DFT results

- In0.4375Al0.3125Ga0.25P–InAlP (In content 68.75%) heterointerface on GaAs(001): HSE06+SOC conduction band lineup (In0.6875Al0.3125P measured from In0.4375Al0.3125Ga0.25P) -0.023 eV
- AlP0.75Sb0.25/Al0.75Ga0.25As on GaAs(001): HSE06+SOC (remark: the electron barrier from the first layer into the second and hole barrier from the first layer into the second missed their lab checks) conduction band lineup (Al0.75Ga0.25As measured from AlP0.75Sb0.25) 0.339 eV
- Si0.09375Ge0.90625/In0.4375Al0.5625P on Ge(110): HSE06+SOC (remark: this method failed a lab check: barrier for electrons) conduction band lineup (In0.4375Al0.5625P measured from Si0.09375Ge0.90625) 0.156 eV
- InAlN (In content 31.25%)–InGaN (In content 6.25%) heterointerface on GaN(10−10): HSE06+SOC (remark: the electron barrier from the first layer into the second missed its lab check) conduction band lineup (In0.0625Ga0.9375N measured from In0.3125Al0.6875N) 0.020 eV